* yttrium hypocarbide (Y2C) (R-3m, #166): GGA-PBEsol lattice constant a 3.562 Å, lattice constant c 18.27 Å, density 4.710 g/cm³, mean distance to the nearest neighbour 2.453 Å, shortest distance from Y to its first shell of neighbours 2.453 Å, longest distance from Y to its first shell of neighbours 2.453 Å [experimental value: a = 3.617, c = 17.96 Å (anti-CdCl2 type)]
* InN3Sc2 (Immm, #71): HSE06 calculated smallest direct gap 2.890 eV
* C2MoNbTi (R3m, #160): GGA-PBEsol (remark: without LO-TO splitting) highest zone-center phonon frequency 641 cm⁻¹
* GeHfNi (F-43m, #216), constrained to the HfNiSn lattice: SCAN calculated smallest direct gap 1.472 eV